Simulation summary

[r2SCAN+rVV10] OH-terminated α-cristobalite SiO2(101) with 4.9 single Si-OH groups per nm², band of the bend of CH bonded to two C and Ir (mixed with the skeletal bend at CH bonded to two C and Ir; the 2nd highest in wavenumber of 5 such; one mode per cell) at the reacting site after the step O-H* + Ir(MeCp)(chd) → O-Ir(chd)* + MeCpH (chd = 1,3-cyclohexadiene), cell covering 1.6 square nanometres (remark: the product may have lower forms): relative weight of the specified vibration in the band = 54 %